Calculated properties

r2SCAN + Boltzmann transport with a constant mean free path gives CaZn5 (space group P6/mmm) (r2SCAN structure) (remark: this method missed its lab check) an ordinary weak-field Hall coefficient at 295 K (negative if electron-like) (field along a) of 1.72 ×10⁻¹⁰ m³/C, an ordinary weak-field Hall coefficient at 295 K (negative if electron-like) (field along c) of 0.474 ×10⁻¹⁰ m³/C and an ordinary weak-field Hall coefficient at 295 K (negative if electron-like) (averaged over directions) of 1.31 ×10⁻¹⁰ m³/C.
PBEsol + Boltzmann transport with a constant mean free path gives Al₃Ir (space group P6₃/mmc) (r2SCAN lattice parameters and atomic positions) (remark: the same calculation in r2SCAN missed its lab check; a component's sign depends on the scattering that is assumed) an ordinary weak-field Hall coefficient at 295 K (negative if electron-like) (field along a) of -1.14 ×10⁻¹⁰ m³/C, an ordinary weak-field Hall coefficient at 295 K (negative if electron-like) (field along c) of 11.9 ×10⁻¹⁰ m³/C and an ordinary weak-field Hall coefficient at 295 K (negative if electron-like) (averaged over directions) of 3.19 ×10⁻¹⁰ m³/C.
LAK + Boltzmann transport with a constant relaxation time predicts that L12 TaRh₃ (space group Pm3̄m) (r2SCAN lattice parameters and atomic positions) (remark: the same calculation in r2SCAN missed its lab check on Hall coefficients for a constant mean free path) has an ordinary weak-field Hall coefficient at 295 K (negative if electron-like) of 2.96 ×10⁻¹⁰ m³/C.
HSE06 + Boltzmann transport with a constant relaxation time predicts that LaNiP (space group P6₃/mmc) (r2SCAN lattice parameters and atomic positions) (remark: the same calculation in r2SCAN missed its lab check on Hall coefficients for a constant mean free path; so anisotropic that a polycrystal's value can lie far from the mean) has an ordinary weak-field Hall coefficient at 295 K (negative if electron-like) (field along a) of 11.1 ×10⁻¹⁰ m³/C, an ordinary weak-field Hall coefficient at 295 K (negative if electron-like) (field along c) of 24.1 ×10⁻¹⁰ m³/C and an ordinary weak-field Hall coefficient at 295 K (negative if electron-like) (averaged over directions) of 15.5 ×10⁻¹⁰ m³/C.
LAK + Boltzmann transport with a constant relaxation time predicts that Zr₅CuBi₃ (space group P6₃/mcm) (r2SCAN lattice parameters and atomic positions) (remark: the same calculation in r2SCAN missed its lab check on Hall coefficients for a constant mean free path; so anisotropic that a polycrystal's value can lie far from the mean) has an ordinary weak-field Hall coefficient at 295 K (negative if electron-like) (field along a) of 3.87 ×10⁻¹⁰ m³/C, an ordinary weak-field Hall coefficient at 295 K (negative if electron-like) (field along c) of -9.56 ×10⁻¹⁰ m³/C and an ordinary weak-field Hall coefficient at 295 K (negative if electron-like) (averaged over directions) of -0.608 ×10⁻¹⁰ m³/C.
LAK + Boltzmann transport with a constant relaxation time predicts that SrNiSn₃ (space group I4mm) (r2SCAN lattice parameters and atomic positions) (remark: the same calculation in r2SCAN missed its lab check on Hall coefficients for a constant mean free path; a component's sign depends on the scattering that is assumed) has an ordinary weak-field Hall coefficient at 295 K (negative if electron-like) (field along a) of 4.75 ×10⁻¹⁰ m³/C, an ordinary weak-field Hall coefficient at 295 K (negative if electron-like) (field along c) of 4.22 ×10⁻¹⁰ m³/C and an ordinary weak-field Hall coefficient at 295 K (negative if electron-like) (averaged over directions) of 4.57 ×10⁻¹⁰ m³/C.
r2SCAN + Boltzmann transport with a constant mean free path predicts that La2Zn5Pb (space group Cmcm) (r2SCAN structure, axes a < c < b) (remark: this method missed its lab check; a component's sign depends on the scattering that is assumed; so anisotropic that a polycrystal's value can lie far from the mean) has an ordinary weak-field Hall coefficient at 295 K (negative if electron-like) (field along a) of -6.56 ×10⁻¹⁰ m³/C, an ordinary weak-field Hall coefficient at 295 K (negative if electron-like) (field along b) of 1.03 ×10⁻¹⁰ m³/C, an ordinary weak-field Hall coefficient at 295 K (negative if electron-like) (field along c) of -1.40 ×10⁻¹⁰ m³/C and an ordinary weak-field Hall coefficient at 295 K (negative if electron-like) (averaged over directions) of -2.31 ×10⁻¹⁰ m³/C.
HSE06 + Boltzmann transport with a constant relaxation time gives Nb2CS2 (space group R-3m) (r2SCAN structure) (remark: the same calculation in r2SCAN missed its lab check on Hall coefficients for a constant mean free path; without dispersion, so weakly bound layers or chains may lie too far apart; the mean Hall coefficient's sign depends on the scattering that is assumed; so anisotropic that a polycrystal's value can lie far from the mean) an ordinary weak-field Hall coefficient at 295 K (negative if electron-like) (field along a) of 2.25 ×10⁻¹⁰ m³/C, an ordinary weak-field Hall coefficient at 295 K (negative if electron-like) (field along c) of -2.33 ×10⁻¹⁰ m³/C and an ordinary weak-field Hall coefficient at 295 K (negative if electron-like) (averaged over directions) of 0.722 ×10⁻¹⁰ m³/C.
HSE06 + Boltzmann transport with a constant relaxation time predicts that sodium thallide (space group Cmcm) (structure relaxed with r2SCAN, axes chosen so that a > b > c) (remark: the same calculation in r2SCAN missed its lab check on Hall coefficients for a constant mean free path; a component's sign depends on the scattering that is assumed; so anisotropic that a polycrystal's value can lie far from the mean) has an ordinary weak-field Hall coefficient at 295 K (negative if electron-like) (field along a) of -1.20 ×10⁻¹⁰ m³/C, an ordinary weak-field Hall coefficient at 295 K (negative if electron-like) (field along b) of -4.80 ×10⁻¹⁰ m³/C, an ordinary weak-field Hall coefficient at 295 K (negative if electron-like) (field along c) of -0.496 ×10⁻¹⁰ m³/C and an ordinary weak-field Hall coefficient at 295 K (negative if electron-like) (averaged over directions) of -2.16 ×10⁻¹⁰ m³/C.
HSE06 + Boltzmann transport with a constant mean free path predicts that LuAu₃Al₇ (space group R3̄c) (r2SCAN lattice parameters and atomic positions) (remark: the same calculation in r2SCAN missed its lab check; so anisotropic that a polycrystal's value can lie far from the mean) has an ordinary weak-field Hall coefficient at 295 K (negative if electron-like) (field along a) of 11.5 ×10⁻¹⁰ m³/C, an ordinary weak-field Hall coefficient at 295 K (negative if electron-like) (field along c) of 4.87 ×10⁻¹⁰ m³/C and an ordinary weak-field Hall coefficient at 295 K (negative if electron-like) (averaged over directions) of 9.30 ×10⁻¹⁰ m³/C.
HSE06 + Boltzmann transport with a constant relaxation time predicts that MoCoB (space group Pnma) (r2SCAN structure, axes b < a < c) (remark: the same calculation in r2SCAN missed its lab check on Hall coefficients for a constant mean free path) has an ordinary weak-field Hall coefficient at 295 K (negative if electron-like) (field along a) of 6.52 ×10⁻¹⁰ m³/C, an ordinary weak-field Hall coefficient at 295 K (negative if electron-like) (field along b) of 9.18 ×10⁻¹⁰ m³/C, an ordinary weak-field Hall coefficient at 295 K (negative if electron-like) (field along c) of -6.88 ×10⁻¹⁰ m³/C and an ordinary weak-field Hall coefficient at 295 K (negative if electron-like) (averaged over directions) of 2.94 ×10⁻¹⁰ m³/C.
PBEsol + Boltzmann transport with a constant relaxation time predicts that HfCu₂P₂ (space group P3̄m1) (r2SCAN lattice parameters and atomic positions) (remark: the same calculation in r2SCAN missed its lab check on Hall coefficients for a constant mean free path; the mean Hall coefficient's sign depends on the scattering that is assumed) has an ordinary weak-field Hall coefficient at 295 K (negative if electron-like) (field along a) of -4.09 ×10⁻¹⁰ m³/C, an ordinary weak-field Hall coefficient at 295 K (negative if electron-like) (field along c) of 18.3 ×10⁻¹⁰ m³/C and an ordinary weak-field Hall coefficient at 295 K (negative if electron-like) (averaged over directions) of 3.35 ×10⁻¹⁰ m³/C.
r2SCAN + Boltzmann transport with a constant relaxation time gives LaRhIn₅ (space group P4/mmm) (r2SCAN lattice parameters and atomic positions) (remark: this method missed its lab check on Hall coefficients for a constant mean free path) an ordinary weak-field Hall coefficient at 295 K (negative if electron-like) (field along a) of 1.36 ×10⁻¹⁰ m³/C, an ordinary weak-field Hall coefficient at 295 K (negative if electron-like) (field along c) of -3.82 ×10⁻¹⁰ m³/C and an ordinary weak-field Hall coefficient at 295 K (negative if electron-like) (averaged over directions) of -0.367 ×10⁻¹⁰ m³/C.
PBEsol + Boltzmann transport with a constant relaxation time predicts that Ti₆O (space group P3̄1c) (r2SCAN lattice parameters and atomic positions) (remark: the same calculation in r2SCAN missed its lab check on Hall coefficients for a constant mean free path) has an ordinary weak-field Hall coefficient at 295 K (negative if electron-like) (field along a) of 3.31 ×10⁻¹⁰ m³/C, an ordinary weak-field Hall coefficient at 295 K (negative if electron-like) (field along c) of -5.74 ×10⁻¹⁰ m³/C and an ordinary weak-field Hall coefficient at 295 K (negative if electron-like) (averaged over directions) of 0.292 ×10⁻¹⁰ m³/C.
PBEsol + Boltzmann transport with a constant mean free path predicts that B2 YCd (r2SCAN lattice parameters and atomic positions) (remark: the same calculation in r2SCAN missed its lab check) has an ordinary weak-field Hall coefficient at 295 K (negative if electron-like) of 1.63 ×10⁻¹⁰ m³/C.
LAK + Boltzmann transport with a constant relaxation time gives C15 NaPt₂ (space group Fd3̄m) (r2SCAN lattice parameters and atomic positions) (remark: the same calculation in r2SCAN missed its lab check on Hall coefficients for a constant mean free path) an ordinary weak-field Hall coefficient at 295 K (negative if electron-like) of 2.11 ×10⁻¹⁰ m³/C.
HSE06 + Boltzmann transport with a constant mean free path gives ScCuSi (space group P6̄2m) (r2SCAN lattice parameters and atomic positions) (remark: the same calculation in r2SCAN missed its lab check; so anisotropic that a polycrystal's value can lie far from the mean) an ordinary weak-field Hall coefficient at 295 K (negative if electron-like) (field along a) of -13.0 ×10⁻¹⁰ m³/C, an ordinary weak-field Hall coefficient at 295 K (negative if electron-like) (field along c) of 21.7 ×10⁻¹⁰ m³/C and an ordinary weak-field Hall coefficient at 295 K (negative if electron-like) (averaged over directions) of -1.40 ×10⁻¹⁰ m³/C.
LAK + Boltzmann transport with a constant relaxation time gives V₂B₃ (space group Cmcm) (geometry optimized at the r²SCAN level, axis convention c < a < b) (remark: the same calculation in r2SCAN missed its lab check on Hall coefficients for a constant mean free path; the mean Hall coefficient's sign depends on the scattering that is assumed) an ordinary weak-field Hall coefficient at 295 K (negative if electron-like) (field along a) of -0.626 ×10⁻¹⁰ m³/C, an ordinary weak-field Hall coefficient at 295 K (negative if electron-like) (field along b) of 0.055 ×10⁻¹⁰ m³/C, an ordinary weak-field Hall coefficient at 295 K (negative if electron-like) (field along c) of -0.897 ×10⁻¹⁰ m³/C and an ordinary weak-field Hall coefficient at 295 K (negative if electron-like) (averaged over directions) of -0.489 ×10⁻¹⁰ m³/C.
HSE06 + Boltzmann transport with a constant mean free path gives LaNi₂Sn₂ (space group I4/mmm) (r2SCAN lattice parameters and atomic positions) (remark: the same calculation in r2SCAN missed its lab check) an ordinary weak-field Hall coefficient at 295 K (negative if electron-like) (field along a) of 2.19 ×10⁻¹⁰ m³/C, an ordinary weak-field Hall coefficient at 295 K (negative if electron-like) (field along c) of -1.16 ×10⁻¹⁰ m³/C and an ordinary weak-field Hall coefficient at 295 K (negative if electron-like) (averaged over directions) of 1.07 ×10⁻¹⁰ m³/C.
LAK + Boltzmann transport with a constant mean free path gives α-MoSi2 (space group I4/mmm) (r2SCAN structure) (remark: the same calculation in r2SCAN missed its lab check) an ordinary weak-field Hall coefficient at 295 K (negative if electron-like) (field along a) of -17.9 ×10⁻¹⁰ m³/C, an ordinary weak-field Hall coefficient at 295 K (negative if electron-like) (field along c) of 54.9 ×10⁻¹⁰ m³/C and an ordinary weak-field Hall coefficient at 295 K (negative if electron-like) (averaged over directions) of 6.33 ×10⁻¹⁰ m³/C.
r2SCAN + Boltzmann transport with a constant relaxation time predicts that YIrGe (space group Pnma) (geometry optimized at the r²SCAN level, axis convention b < a < c) (remark: this method missed its lab check on Hall coefficients for a constant mean free path; the mean Hall coefficient's sign depends on the scattering that is assumed) has an ordinary weak-field Hall coefficient at 295 K (negative if electron-like) (field along a) of 5.52 ×10⁻¹⁰ m³/C, an ordinary weak-field Hall coefficient at 295 K (negative if electron-like) (field along b) of 1.94 ×10⁻¹⁰ m³/C, an ordinary weak-field Hall coefficient at 295 K (negative if electron-like) (field along c) of -3.54 ×10⁻¹⁰ m³/C and an ordinary weak-field Hall coefficient at 295 K (negative if electron-like) (averaged over directions) of 1.31 ×10⁻¹⁰ m³/C.
HSE06 + Boltzmann transport with a constant mean free path gives 1T-cobalt ditelluride (r2SCAN lattice parameters and atomic positions) (remark: the same calculation in r2SCAN missed its lab check; without dispersion, so weakly bound layers or chains may lie too far apart; so anisotropic that a polycrystal's value can lie far from the mean) an ordinary weak-field Hall coefficient at 295 K (negative if electron-like) (field along a) of 2.93 ×10⁻¹⁰ m³/C, an ordinary weak-field Hall coefficient at 295 K (negative if electron-like) (field along c) of 4.33 ×10⁻¹⁰ m³/C and an ordinary weak-field Hall coefficient at 295 K (negative if electron-like) (averaged over directions) of 3.40 ×10⁻¹⁰ m³/C.
r2SCAN+SOC + Boltzmann transport with a constant mean free path gives MnP-type PdGe (space group Pnma) (r2SCAN structure, axes b < a < c) (remark: the same calculation in r2SCAN missed its lab check; a component's sign depends on the scattering that is assumed) an ordinary weak-field Hall coefficient at 295 K (negative if electron-like) (field along a) of -0.409 ×10⁻¹⁰ m³/C, an ordinary weak-field Hall coefficient at 295 K (negative if electron-like) (field along b) of -3.10 ×10⁻¹⁰ m³/C, an ordinary weak-field Hall coefficient at 295 K (negative if electron-like) (field along c) of -0.033 ×10⁻¹⁰ m³/C and an ordinary weak-field Hall coefficient at 295 K (negative if electron-like) (averaged over directions) of -1.18 ×10⁻¹⁰ m³/C.
HSE06 + Boltzmann transport with a constant relaxation time gives AlB2-type vanadium diboride (r2SCAN lattice parameters and atomic positions) (remark: the same calculation in r2SCAN missed its lab check on Hall coefficients for a constant mean free path) an ordinary weak-field Hall coefficient at 295 K (negative if electron-like) (field along a) of -1.08 ×10⁻¹⁰ m³/C, an ordinary weak-field Hall coefficient at 295 K (negative if electron-like) (field along c) of -1.14 ×10⁻¹⁰ m³/C and an ordinary weak-field Hall coefficient at 295 K (negative if electron-like) (averaged over directions) of -1.10 ×10⁻¹⁰ m³/C.